Calculated properties

BaAu13 (Fm-3c) (element: Ba) was studied in a learned potential, harmonic, on a structure that the potential relaxed and DFT didn't, where its lowest Γ-point optical phonon frequency from a machine-learned potential (negative if imaginary) equals 41 cm-1, its MLIP highest zone-center phonon frequency without the non-analytical correction equals 169 cm-1, its lowest phonon frequency at cell-doubling wavevectors from a machine-learning potential (negative if imaginary) equals 24 cm-1, its MLIP minimum phonon frequency ω$_{min}$ (negative if imaginary, otherwise 0) equals 0 cm-1, its maximum phonon frequency (machine-learning potential) equals 170 cm-1 and its average vibrational frequency calculated with a machine-learned force field equals 92 cm-1.
Within r2SCAN meta-GGA, the (001) surface of Ruddlesden-Popper Sr3Fe2O6 (I4/mmm) is found to have a surface energy σ of 0.74 J/m².
MgZn7O8 (P3m1) was studied in HSE06 hybrid DFT, where its magnetic moment equals 0.00 μ_B/atom.
Within r2SCAN meta-GGA, orthorhombic MnFeP is found to have a cell volume per atom of 11.6 Å³/atom.
Within r2SCAN meta-GGA, Ca$_2$Ni$_6$As$_5$ (I4/mmm) is found to have an electrical resistivity of a square nanowire 8 nm wide at 300 K (r2SCAN, with any SOC correction) of 44.0 μΩ cm, a Drude relaxation time at 300 K of 7.47 fs, a Ziman resistivity ρ$_e$-ph at T = 77 K (r²SCAN plus SOC correction, if any) of 7.91 μΩ cm, a ħω_p (r²SCAN) of 3.99 eV, a phonon-limited TCR at 300 K (r2SCAN, including any SOC correction) of 0.351 % per K and a resistivity along the most resistive direction divided by that along the least resistive (r²SCAN, any spin-orbit correction included) of 1.93.
Within r2SCAN meta-GGA, Pd$_3$PtIn$_4$ (Im$\bar{3}$m) is found to have a bulk modulus of 141 GPa.
InAl$_3$As$_4$ (P$\bar{4}$3m) was studied in r2SCANh, where its cell volume per atom equals 24.0 Å³/atom.
Within r2SCAN+rVV10, TlCuPSe$_3$ (P2$_1$/c) is found to have a modulus of rigidity (G) of 14 GPa and a tensile modulus of 35 GPa.
Hg$_2$Cd$_2$ZnSe$_5$ (I$\bar{4}$m2) was studied in Boltzmann equation in r2SCAN+rVV10, where its average frequency-normalised phonon linewidth at 300 K (Boltzmann transport, r2SCAN) equals 11.62 %.
SrGa2As2 (P2/m) was studied in r2SCAN meta-GGA, where its energy separation to the next conduction band at the CBM equals 0.24 eV, its smallest separation ΔE$_{min}$ to the next band for near-edge hole states equals 0.38 eV, its minimum eigenvalue of the hole effective-mass tensor equals 0.18 m_e, its m$_h$* along the heaviest direction equals 1.82 m_e, its magnitude of the exchange splitting of the valence band edge equals 0.00 eV and its energy separation between the highest and second-highest valence bands at the VBM k-point equals 0.58 eV.
the Hf$_3$O (11$\bar{2}$3) surface (R$\bar{3}$c) was studied in GGA-PBEsol, where its surface energy σ equals 2.01 J/m².
CuGa3As2Te2 (P-4m2) was studied in HSE06 hybrid DFT, where its lattice thermal conductivity κ$_a$ at 300 K (Boltzmann transport, HSE06 hybrid functional) equals 13.80 W/m-K, its lattice contribution to the thermal conductivity along b at 300 K (Boltzmann transport, HSE06 hybrid functional) equals 13.80 W/m-K, its HSE06 κ$_{ph}$(300 K) along the crystallographic c axis from the Peierls–Boltzmann equation equals 7.44 W/m-K, its phonon mean free path at 50% cumulative lattice thermal conductivity at 300 K (BTE, HSE06) equals 90.2 nm, its directionally averaged lattice thermal conductivity κ$_L$ of the isotopically pure crystal at 300 K from the HSE06 phonon BTE equals 11.97 W/m-K and its fraction of the scattering of heat-carrying phonons arising from four-phonon (4ph) processes in an HSE06 Boltzmann transport calculation at 300 K equals 12.7 %.
Within r2SCAN meta-GGA, Sc$_2$PtSn (P2$_1$/m) is found to have a magnetic moment of 0.00 μ_B/atom.
Within r2SCAN+rVV10, the La$_4$Zn$_2$O (0 0 1) surface (I4/mmm) is found to have a surface energy σ of 0.90 J/m².
Within r2SCAN meta-GGA, SrCaZn (Pnma) (remark: the magnetic order is undecided) is found to have a largest local moment of 0.04 μB, a saturation magnetisation μ_0M_s of 0.02 T and an absolute DOS spin polarization at E$_F$ of 11 %.
Within r2SCAN meta-GGA, SiTe$_2$ (P$\bar{3}$m1) is found to have an rms electron velocity at the Fermi level of 5.37 10⁵ m/s, an unscreened plasma frequency along a of 4.27 eV, an intraband plasma frequency for b-axis polarisation of 4.27 eV and a Drude plasma frequency for E ∥ c of 2.42 eV.